First-principles data

| compound | space group | system | method | remark | result | experiment |
|---|---|---|---|---|---|---|
| Ti$_7$Ni$_6$ | R$\bar{3}$m, no. 166 | - | r²SCAN | the magnetic order is undecided | net magnetization 0.2 μB/atom | - |
| Li$_3$MgGa$_2$ | P6$_3$/mmc, no. 194 | - | r²SCAN | - | net magnetization 0.0 μB/atom | - |
| In4AsP3 | Amm2 | - | r²SCAN | - | average volume per atom 26 Å³/atom | - |
| Li$_3$Pd$_2$Ga$_3$ | R3m, no. 160 | - | r²SCAN | - | calculated bandgap energy 0.0 eV | - |
| Sc$_2$SeS | R$\bar{3}$m, no. 166 | - | r²SCAN | - | mass density 4.39 g/cm³; energy above the lowest-energy combination of other phases 41 meV per atom; atomisation energy per atom 5.36 eV/atom; N(E$_F$) 0.48 per eV per atom | - |
| Co$_5$Al$_4$Ge | P4/mmm, no. 123 | - | r²SCAN | - | mass density 6.86 g/cm³; energy above the lowest-energy combination of other phases 37 meV per atom; atomisation energy per atom 4.60 eV/atom; N(E$_F$) 0.26 per eV per atom | - |
| Zr$_3$ZnN | Cmcm, no. 63 | - | r2SCAN+rVV10 | - | ΔH$_f$ -1.0 eV/atom | - |
| CaBiO$_3$ | R3, no. 146 | - | r²SCAN | - | G 47 GPa; tensile modulus 124 GPa | - |
| CaCd4O5 | P-6m2 | - | HSE06 | - | lattice thermal conductivity along the a axis at room temperature from the Boltzmann transport equation with HSE06 9.24 W/(m·K); κ$_L$ along b at room temperature (BTE, HSE06) 9.24 W/(m·K); κ$_L$,c (300 K, BTE, HSE06) 14.09 W/(m·K); thermal-conductivity-weighted median phonon mean free path at room temperature from HSE06 BTE calculations 80.8 nm; direction-averaged LTC in the isotopically pure limit at room temperature (phonon BTE at the HSE06 level) 11.03 W/(m·K); 4-phonon scattering normalised by total scattering for heat-transporting modes at room temperature (phonon Boltzmann equation, HSE06 hybrid DFT) 9.0 % | - |
| rutile manganese(II) fluoride | P4$_2$/mnm, no. 136 | - | r2SCAN+U | - | mass density 3.89 g/cm³; energy above the lowest-energy combination of other phases -209 meV per atom | density 3.98 g/cm³ (given as specific gravity) |
| sodium orthovanadate | I$\bar{4}$2m, no. 121 | - | r²SCAN | - | net magnetization 0.0 μB/atom | - |
| SrBi$_2$O$_6$ | P$\bar{3}$1m, no. 162 | - | r²SCAN | - | calculated Kane parameter E$_p$ for the transition across the lowest direct bandgap 0.32 eV | - |
| PbB4O7 | Pmn21 | - | HSE06 | - | net magnetization 0.0 μB/atom | - |
| GaAlO$_3$ | R$\bar{3}$, no. 148 | - | r²SCAN | - | ΔH$_f$ -2.7 eV/atom | - |
| beryllium ferrite | Pnma, no. 62 | (210) slab | r2SCAN+U | - | surface energy 1.5 J/m² | - |
| Pb4SnTeS4 | R3m | - | strained cells' stresses (r2SCAN+rVV10) | - | longitudinal modulus used as AMSET input 97 GPa | - |